First-principles data

ωB97M-V/SMD//B3LYP-D4 predicts that the aqueous reaction of water with the SiO₂ model cluster Si(OSiH₃)₂F-OSiH₃ that breaks the Si–O bond (model with 3 extra explicit waters, reacting associatively in pure water) (remark: this method missed its lab check) has an electronic energy of the third intermediate relative to the separated reactants (adduct) of -7.4 kJ/mol and an electronic energy of the fourth intermediate relative to the separated reactants (adduct) of -9.5 kJ/mol. ωB97M-V/SMD//B3LYP-D4 gives the wet-etch step in which aqueous HF₂⁻ breaks the Sc-O bond of the Sc₂O₃ cluster model ScF₂(H₂O)-OSc(OH)₂(H₂O) (3 additional explicit water molecules, 1 M etchant, pathway in which the metal first binds the incoming group) (remark: this method missed its lab check; includes the metal's uptake of water; the metal may hold too few waters; forms with a further bridge, which can be much lower, were left out) an electronic energy of the third intermediate relative to the separated reactants (with the bond whole and a new group other than water on the metal) of -204.3 kJ/mol, an electronic energy of the fourth transition state relative to the separated reactants (Sc-O breaks) of -191.4 kJ/mol and an electronic energy of the product complex relative to the separated reactants of -208.5 kJ/mol. ωB97M-V/SMD//B3LYP-D4 predicts that HF/HCl attack on the Si–N bond of Si(OSiH₃)(NH₂)₂–NHSiH₃ (SiON cluster model) in water (3 additional explicit water molecules, 1 M preassociated etchant, associative pathway) (remark: this method missed its lab check) has an electronic energy of the third intermediate relative to the separated reactants (adduct) of -235.4 kJ/mol, an electronic energy of the fourth transition state relative to the separated reactants (Si-N breaks) of -193.6 kJ/mol and an electronic energy of the product complex relative to the separated reactants of -216.2 kJ/mol. ωB97M-V/SMD//B3LYP-D4 predicts that the wet-etch step in which aqueous HF₂⁻ breaks the Si-O bond of the SiO₂ cluster model Si(OSiH₃)F₂-OSiH₃ (6 additional explicit water molecules, 1 M etchant, associative mechanism) (remark: this method missed its lab check) has an electronic energy of the third intermediate relative to the separated reactants (adduct) of -82.1 kJ/mol, an electronic energy of the fourth transition state relative to the separated reactants (Si-O breaks) of -65.1 kJ/mol and an electronic energy of the product complex relative to the separated reactants of -72.3 kJ/mol.